First-principles data

An O atom (neighbours Ga at 1.86 Å (which has 4 O), Ga at 1.87 Å (4 O), Zn at 1.89 Å (4 O)) in amorphous In-Ga-Zn oxide (In:Ga:Zn = 1:1:4) (defect-free, quenched sample 3) was studied in LAK ΔSCF on r2SCAN geometries (remark: not checked against measurements; a learned potential made the glass), where its O 1s core-level binding energy shift relative to the O average in the defect-free film equals 0.80 eV.